First-principles data

Formula	Symmetry	Functional	Result
lanthanum platinum arsenide (La3Pt4As4)	Immm, no. 71	DFT (r2SCAN)	maximum ρλ over the transport axes 46.8 ×10⁻¹⁶ Ω m²
C11H11BrN2O2S	P-1	r2SCAN+rVV10	principal EFG component V_zz at the S site 18.1 ×10²¹ V/m²; S quadrupolar asymmetry parameter η_Q 0.93; size of the S NMR quadrupolar coupling C_Q 30.3 MHz; frequency of the uppermost S NQR line 17.2 MHz; principal EFG component V_zz at the Br site 80.5 ×10²¹ V/m²; Br quadrupolar asymmetry parameter η_Q 0.04
ordered RbSbSe1.5S0.5	P1, no. 1	r2SCAN+rVV10	ratio of bulk modulus to shear modulus 2.49; longitudinal elastic wave velocity (v_l) 2.41 km/s; shear-wave speed c_s 1.23 km/s; mean sound velocity v_m 1.38 km/s; Θ_D 126 K; minimum lattice contribution to the thermal conductivity 0.26 W m⁻¹ K⁻¹
Mg8RhZn2 intermetallic	C2/m, no. 12	DFT (r2SCAN)	unscreened Drude plasma energy 5.68 eV; lowest bare plasma energy over all polarisations 5.22 eV; ħω of the lowest plasmon 11.83 eV; −ε_1/ε_2 at 633 nm 0.70; absorptance averaged over the solar spectrum in the opaque limit 25 %; visible light transmission (VLT) through a 10 nm film 18 %
TaPd9Zn2	P4/mmm	DFT (r2SCAN)	mean atomic volume 14.8 Å3/atom
sodium calcium nickel fluoride (Na2CaNiF6)	P21/c, no. 14	r2SCAN+U	principal EFG component V_zz at the Na site -0.85 ×10²¹ V/m²; Na quadrupolar asymmetry parameter η_Q 0.61; size of the Na NMR quadrupolar coupling C_Q 2.13 MHz; frequency of the uppermost Na NQR line 1.13 MHz; principal EFG component V_zz at the Ca site 1.29 ×10²¹ V/m²; Ca quadrupolar asymmetry parameter η_Q 0.53
C18H14HgN4S2	P-1, no. 2	r2SCAN+rVV10	H 1s electron count per atom (filled states) 0.7; centre of gravity of the occupied H 1s states with respect to the top of the valence band -6.88 eV; S 3p electron count per atom (filled states) 4.3; centre of gravity of the occupied S 3p states with respect to the top of the valence band -2.46 eV
YRh2Cu3	P6/mmm	DFT (r2SCAN)	size of the Cu NMR quadrupolar coupling C_Q 23.8 MHz; frequency of the uppermost Cu NQR line 12.0 MHz
La3Y2Co2 intermetallic	C2/m, no. 12	DFT (r2SCAN)	average Bader charge of La 0.66 e; average Bader charge of Y 0.90 e; average Bader charge of Co -1.89 e
Mg3Co4Si4	I-43m	DFT (r2SCAN)	Co 3d electron count per atom (filled states) 8.1; Co 3d-band center vs. E_F (occupied states) -2.03 eV; Si 3p electron count per atom (filled states) 3.3; Si 3p-band center vs. E_F (occupied states) -3.64 eV
Cs2LiYF6	Fm-3m	DFT (r2SCAN)	Y–F nearest-neighbor distance 2.19 angstrom; Li–F nearest-neighbor distance 2.21 angstrom; Cs–F nearest-neighbor distance 3.11 angstrom
potassium Kurrol's salt (KPO3)	P21/c	r2SCAN shifted to the HSE06 gap	E_onset (direct absorption, α = 1/μm) 8.02 eV; theoretical absorption edge offset above E_g 1.01 eV; E_onset (direct absorption, α = 10/μm) 8.93 eV; direct optical absorption coefficient α at λ = 589 nm 0.00 per μm; maximum theoretical PV efficiency for a 0.5-micrometer-thick absorber (direct absorption only) 0.0 %